Computed values

Crystal, Space group, Method, Surface formation energy calculated within the random-phase approximation (RPA) [J/m²]
rhombohedral perovskite BiAlO3, -, "RPA on RPBE's orbitals, for r²SCAN+rVV10's lowest face", 0.87
L21 Ni2TaAl, -, "RPA on RPBE's orbitals, for r²SCAN's lowest face", 2.33
anti-K2NiF4-type Ca4As2O, -, "RPA on RPBE's orbitals, for r²SCAN's lowest face", 0.71
Na2PtCuAl4Ge2, P4mm, "RPA on RPBE's orbitals, for r²SCAN's lowest face", 0.89
orthorhombic La1 Rh2 Y1, Amm2, "RPA on RPBE's orbitals, for r²SCAN's lowest face", 1.11
rhombohedral Al1 Mg2 O6 Sb1, R3, "RPA on RPBE's orbitals, for r²SCAN's lowest face", 1.13
epsilon-tricopper antimonide, -, "RPA on RPBE's orbitals, for r²SCAN's lowest face", 0.59
HfAl2Ge, I4/mmm, "RPA on RPBE's orbitals, for r²SCAN's lowest face", 1.20
AlB2-type niobium diboride, -, "RPA on RPBE's orbitals, for r²SCAN's lowest face", 2.14
rhombohedral Ga1 Ni1 Sn1, R-3m, "RPA on RPBE's orbitals, for r²SCAN's lowest face", 1.04
orthorhombic Al3 Cu1 Na2 Si2 Zn1, Imm2, "RPA on RPBE's orbitals, for r²SCAN's lowest face", 0.35
tetragonal Al1 Ga1 Ge1 Zr1, I-4m2, "RPA on RPBE's orbitals, for r²SCAN's lowest face", 1.06
tetragonal Al2 Mg3 Ni3, P4/mmm, "RPA on RPBE's orbitals, for r²SCAN's lowest face", 0.87
TbNiP, P63/mmc, "RPA on RPBE's orbitals, for r²SCAN's lowest face", 1.60
cubic Al1 Pt1 Si1, F-43m, "RPA on RPBE's orbitals, for r²SCAN's lowest face", 1.45
rocksalt lanthanum monosulfide, Fm-3m, "RPA on RPBE's orbitals, for r²SCAN+rVV10's lowest face", 0.81
trigonal C2 In2 Ti3, P-3m1, "RPA on RPBE's orbitals, for r²SCAN's lowest face", 0.81
rhombohedral Al1 Ga3 Ni3 Pt1, R3, "RPA on RPBE's orbitals, for r²SCAN's lowest face", 1.73
hexagonal Al1 B4 Mg1, P6/mmm, "RPA on RPBE's orbitals, for r²SCAN+rVV10's lowest face", 2.00
CsCl-type ScRu, -, "RPA on RPBE's orbitals, for r²SCAN's lowest face", 2.19
rhombohedral Hf1 P2 Sr1, R-3m, "RPA on RPBE's orbitals, for r²SCAN's lowest face", 0.73
HfTaSi, I4/mmm, "RPA on RPBE's orbitals, for r²SCAN's lowest face", 2.25
diamond cubic Si, Fd-3m, "RPA on RPBE's orbitals, for r²SCAN+rVV10's lowest face", 1.61
wurtzite cadmium selenide, P63mc, "RPA on RPBE's orbitals, for r²SCAN+rVV10's lowest face", 0.40